Simulation summary

According to r2SCAN shifted to the HSE06 gap, trigonal KGd(SeO4)2 (P-3m1) has a long-wavelength refractive index of 1.63, an optical permittivity ε_opt of 2.65, a n(589 nm) of 1.65, a zero-frequency electronic birefringence Δn(0) of 0.036, an optical birefringence at 589 nm of 0.037 and an Abbe value of 51.

At the r2SCAN+rVV10 level, monoclinic LaAuS2 (C2/m) shows a mh* (9° from c*) of 0.58 m_e, a hole mass along the b-axis of 1.7 m_e and a mh at 9° to [100] of 1.9 m_e.

At the r2SCAN+rVV10 level, tetragonal Cd5Ga2Se8 (I-4m2) shows a formation energy per atom of -0.70 eV/atom.

At the r2SCAN level, Ca2Rh (C2/m) shows a hyperbolic bandwidth of 0.00 eV and an average imaginary part of the interband relative permittivity (800–2500 nm) of 22.